compound & symmetry & case & functional & result \\
\hline
Mn2Cu9Sb & #123 & under 4.5 GPa pressure & PBEsol+DMFT & maximum long-time d-shell magnetic moment in the paramagnetic phase 3.548 μ_B; max. instantaneous d moment 3.671 μ_B \\
Ba2MnAl2O6 & #166 & - & PBEsol+DMFT & maximum long-time d-shell magnetic moment in the paramagnetic phase 4.797 μ_B; max. instantaneous d moment 4.818 μ_B \\
SbNiH6 & #148 & under 3 GPa pressure & PBEsol+DMFT & maximum long-time d-shell magnetic moment in the paramagnetic phase 0.038 μ_B; max. instantaneous d moment 0.867 μ_B; effective mass enhancement 1.056 \\
CoRhCl6 & #148 & under 12 GPa pressure & PBEsol+DMFT & maximum long-time d-shell magnetic moment in the paramagnetic phase 0.029 μ_B; max. instantaneous d moment 1.207 μ_B \\
CuAgIrBr6 & R3 & +1.2% biaxial strain in the (0001) plane & PBEsol+DMFT & maximum long-time d-shell magnetic moment in the paramagnetic phase 0.001 μ_B; max. instantaneous d moment 0.090 μ_B; effective mass enhancement 1.000 \\
Fe3CoN4 & P-43m & +1.5% biaxial strain in the (001) plane & PBEsol+DMFT & maximum long-time d-shell magnetic moment in the paramagnetic phase 0.296 μ_B; max. instantaneous d moment 1.856 μ_B; effective mass enhancement 1.441 \\
Cr3AgO8 & C2/m & - & PBEsol+DMFT & maximum long-time d-shell magnetic moment in the paramagnetic phase 2.742 μ_B; max. instantaneous d moment 2.951 μ_B \\
MnAu2Sn & Fm-3m & +0.75% uniaxial strain along [111] & PBEsol+DMFT & maximum long-time d-shell magnetic moment in the paramagnetic phase 3.796 μ_B; max. instantaneous d moment 3.878 μ_B \\